We ran r2SCAN+rVV10 on CuInS2 (101) [I-42d] on top of CuAlSe2 (101) [I-42d], coincidence cell 3 and found that its work of separation is 0.67 J m-2, its shortest interatomic distance across the interface is 2.21 Å and its dipole at the interface is 0.46 eV.
When Pd2Si (0001) [P-62m] on top of GaSe (0001) [P6_3/mmc] is calculated with r2SCAN+rVV10 (remark: this method failed a lab check: work of separation), the work of separation is 0.83 J m-2.